DFT results

Within DFT (PBEsol), Zr5W3 (No. 123) is found to have an electronic density of states near the Fermi level (within about 0.2 eV) of 1.474 states/eV per atom. PtCoCu2Al6 (No. 156) was studied in mBEEF, where its electronic density of states near the Fermi level (within about 0.2 eV) equals 0.227 states/eV per atom. Within BEEF-vdW, ordered Sr0.5Ca0.5Sn2 (No. 10) (remark: doubtful) is found to have an electronic density of states near the Fermi level (within about 0.2 eV) of 0.129 states/eV per atom. Within HSE06 hybrid DFT, BaAu2AlSn (No. 129) (under an applied pressure of 2 GPa) is found to have an electronic density of states near the Fermi level (within about 0.2 eV) of 0.392 states/eV per atom.